Simulation summary

We ran r²SCAN on rhombohedral GeTe (space group R3m) (polar rhombohedral structure, in compression along [0001], other stresses relaxed) (remark: past the first instability in r2SCAN) and found that its true compressive stress (at 20% compressive strain) is 6.64 GPa, its true compressive stress (at 22% compressive strain) is 6.86 GPa, its true compressive stress (at 24% compressive strain) is 7.30 GPa, its true compressive stress (at 26% compressive strain) is 7.82 GPa, its true compressive stress (at 28% compressive strain) is 8.35 GPa and its true compressive stress (at 30% compressive strain) is 8.94 GPa. When the aqueous reaction Si(NH<sub>2</sub>)(OH)<sub>2</sub>-NH<sub>2</sub> + HF + HCl (Si–N cleavage, silicon nitride cluster model) (3 further explicit waters, etchant at 1 mol/L, its parts already together, associative path) is calculated with ωB97M-V/SMD//B3LYP-D4 (remark: this method missed its lab check), the electronic energy of the third intermediate relative to the separated reactants (adduct) is -203.2 kJ/mol, the electronic energy of the fourth transition state relative to the separated reactants (Si-N breaks) is -145.0 kJ/mol and the electronic energy of the product complex relative to the separated reactants is -244.5 kJ/mol. When the splitting of the Ge-Ge bond by HF under aqueous conditions in the Ge(OH)F<sub>2</sub>-GeH<sub>3</sub> cluster representing germanium (3 further explicit waters, etchant at 1 mol/L, associative path) is calculated with PBE0-D3(BJ)/SMD//B3LYP-D4 (remark: this method missed its lab check), the Gibbs energy of the reactant complex relative to the separated reactants (25 °C) is 20.0 kJ/mol, the Gibbs energy of the first transition state relative to the separated reactants (Ge-F forms and H transfer, 25 °C) is 28.5 kJ/mol, the Gibbs energy of the intermediate relative to the separated reactants (adduct, 25 °C) is 27.1 kJ/mol, the Gibbs energy of the second transition state relative to the separated reactants (Ge-Ge breaks and H transfer, 25 °C) is 195.6 kJ/mol and the Gibbs energy of the product complex relative to the separated reactants (25 °C) is 36.6 kJ/mol. When hafnium–oxygen bond rupture by the combined action of HF and H<sub>3</sub>O⁺ in water for the Hf(OSiH<sub>3</sub>)<sub>2</sub>(OH)–OSiH<sub>3</sub> cluster representing hafnium silicate (3 further explicit waters, etchant at 1 mol/L, its parts already together, a path on which the metal first binds the new group) is calculated with ωB97M-V/C-PCM//B3LYP-D4 (remark: this method missed its lab check; the change with temperature is unreliable; the metal has fewer neighbors than in many solids, so may react far more easily than its film; the metal may hold too few waters; ωB97M-V's barriers on metals are below measured ones; forms with a further bridge, which can be much lower, were left out), the log10 of the Eyring rate per bond in s⁻¹ (80 °C, 1 mol/L of preassociated etchant) is 8.2. We ran rev-vdW-DF2 on the band of the Hf-O stretch of O bonded to Hf and two Ru (one mode per cell) at the reacting site after the step HfCl4 → HfCl3* + Cl* on Ru(0001) with 0.25 ML of O in hcp hollows, (2×2) (1.0 nm² cell) (remark: such values missed their lab check in r2SCAN+rVV10; the product may have lower forms) and found that its harmonic wavenumber is 563 cm-1. We ran PBEsol on HSE06 geometries on the Mn<sub>Ga</sub>-As<sub>N</sub> complex in GaN (charge +2, spin 1, about C3v symmetry, nucleus: Ga with 4 N at 1.94 to 1.98 Å, 4.75 Å from the atom with the most spin) and found that its quadrupole coupling eQVzz/h of ⁶⁹Ga is 12.5 MHz and its net spin on the atom (in its Voronoi cell) is 0.000 electrons. When the Y<sub>Hf</sub>-W<sub>Hf</sub> complex in HfZrO<sub>4</sub> (space group Pc) (an ordered alloy, in its lowest form at each charge) is calculated with HSE06 (remark: not checked against measurements), the lowest principal value of the elastic dipole (positive if it expands the crystal) (charge +1, Fermi level at the valence band top) is -1.1 eV, the middle principal value of the elastic dipole (positive if it expands the crystal) (charge +1, Fermi level at the valence band top) is 3.7 eV and the highest principal value of the elastic dipole (positive if it expands the crystal) (charge +1, Fermi level at the valence band top) is 6.9 eV. We ran binary-encounter-Bethe (BEB) theory on Hartree-Fock orbitals with an ωB97M-V threshold on gaseous GeI4 (name: germanium tetraiodide) (remark: this method missed its lab check) and found that its peak total electron-impact ionization cross section is 23.7 Å². We ran harmonic transition-state theory on r2SCAN+rVV10//rev-vdW-DF2 on the reaction MoH2(EtCp)2* → MoH2(EtCp)* + (EtCp)* on Mo(110) precovered with 9.1 H per nm² (1.75 nm² cell) (remark: the same calculation in rev-vdW-DF2 missed its lab check on clean surfaces' barriers; an adsorbate's ring lies on the surface, and has nearly left its metal; only an estimate, as no saddle converged; may be too fast, as any rise to the separated fragments isn't counted) and found that its log10 of the forward rate constant in s⁻¹ (200 °C) is 6.4, its log10 of the forward rate constant in s⁻¹ (300 °C) is 7.5 and its log10 of the forward rate constant in s⁻¹ (400 °C) is 8.3. We ran r²SCAN on the point defect Zn<sub>Ti</sub> in orthorhombic TiSi<sub>2</sub> (space group Cmcm) (rich limits set by the pure elements or spontaneous vacancies, ignoring other compounds) (remark: not checked against measurements) and found that its solution energy (Ti-rich, Zn from bulk Zn) is 4.09 eV and its solution energy (Si-rich, Zn from bulk Zn) is 2.68 eV. When a Cl atom (in ClH2Si; bonded to Si) of the adsorbed product of the step SiH2Cl2 → SiH2Cl* + Cl* on adsorbate-free Ta(110) (coverage 0.81 per nm²) is calculated with r2SCAN ΔSCF on r2SCAN+rVV10 geometries (remark: not checked against measurements; the product may have lower forms), the core-level Cl 2p3/2 binding-energy shift (relative to Cl bonded to Si in gaseous SiH2Cl2, after adding the adsorbate-free surface's work function) is -2.42 eV, the initial-state part of the Cl 2p3/2 shift (relative to Cl bonded to Si in gaseous SiH2Cl2, after adding the adsorbate-free surface's work function) is 0.05 eV and the final-state (screening) part of the Cl 2p3/2 shift (relative to Cl bonded to Si in gaseous SiH2Cl2, after adding the adsorbate-free surface's work function) is -2.47 eV. We ran r2SCAN+rVV10 on the reaction B2H6(g) → BH3* + BH3(g) (dissociative adsorption) at two neighbouring rebonded atoms at a step's foot (bare Ge and bare Ge) on otherwise H-covered Si(001)-2×1 with rebonded SB steps (4.73 nm² cell) (remark: not checked against measurements) and found that its adsorption energy before reaction (negative if bound) is -0.23 eV and its reaction energy (from the separated reactants to the separated products) is 0.76 eV. When the gas-phase ligand exchange Ti(CH3)2Cp2 + AlCl3 → Ti(CH3)2CpCl + AlCpCl2 is calculated with r2SCAN-D4//ωB97X-D3(BJ) (remark: not checked against measurements; a lower saddle may exist), the transition-state enthalpy at 298 K (relative to the separated reactants, singlet path, step 1 of 2) is 12.3 kJ/mol. When a shorted capacitor of polar (Pca21) Hf0.5Zr0.5O2 (001) between Ti(0001) electrodes (8 cation planes thick, ordered alloy, hcp Ti strained to fit the film, abrupt single-domain model, polarization counted from cubic fluorite, polarized from bottom to top, with one O moved from the film's outermost layer into the electrode at the bottom interface, one per 79 Å², neutral cell, planes counted from the interface that the polarization points away from) is calculated with r2SCAN+rVV10 (remark: not checked against measurements; the film became distorted at an interface), the density of states at the Fermi level in cation plane 1 is 0.13 per eV per cation, the density of states at the Fermi level in cation plane 2 is 0.018 per eV per cation, the density of states at the Fermi level in cation plane 3 is 0.0020 per eV per cation, the density of states at the Fermi level in cation plane 4 is 0.00022 per eV per cation, the density of states at the Fermi level in cation plane 5 is 0.00065 per eV per cation and the density of states at the Fermi level in cation plane 6 is 0.0073 per eV per cation. We ran r2SCAN ΔSCF on r2SCAN+rVV10 geometries on an O atom (in C4H13HfN2O; bonded to H and Hf, and to Zr of the surface) of the adsorbed product of the step O-Hf(NMe2)3* + H2O → O-Hf(NMe2)2(OH)* + HNMe2 (earlier: Hf(NMe2)4 binds at O-H and loses NMe2 as HNMe2) on hydroxylated monoclinic ZrO2(001), with 7.5 bridging OH per nm² (coverage 0.93 per nm²) (remark: not checked against measurements; the product may have lower forms) and found that its core-level O 1s binding-energy shift (relative to O bonded to 2 H in gaseous H2O) is -3.18 eV, its initial-state part of the O 1s shift (relative to O bonded to 2 H in gaseous H2O) is 0.11 eV and its final-state (screening) part of the O 1s shift (relative to O bonded to 2 H in gaseous H2O) is -3.29 eV. We ran HSE06 on the Hf_Si defect near the orthorhombic Hf<sub>0.5</sub>Zr<sub>0.5</sub>O<sub>2</sub>(100)/amorphous SiO<sub>2</sub> interface (2.1 Å into the amorphous SiO2 from interface 2, at a site bonded to 4 O, Fermi level at the VBM of orthorhombic Hf0.5Zr0.5O2, against hcp Hf and Si) (remark: one site in one model; includes a wider rearrangement of the stack; its depth differs with its charge; a hybrid's energy for a metal is a doubtful reference; not checked against measurements) and found that its formation energy (charge +2) is -4.33 eV.